First-principles data

## BaAsF in No. 63, (0 0 1) surface plane, 6.5 Å slab
DFT (r2SCAN) results
calculated band gap: 0.18 eV